First-principles data

At the r2SCAN meta-GGA level, LaZnAl [Imm2, orthorhombic] (+2% equibiaxial strain in (001), other strain components zero) shows a DOS within ~0.2 eV of EF of 0.425 states/eV per atom, a strain-induced change in total energy of 8.156 meV/atom and a half-trace of the in-plane stress tensor (compression negative) of 2.726 GPa.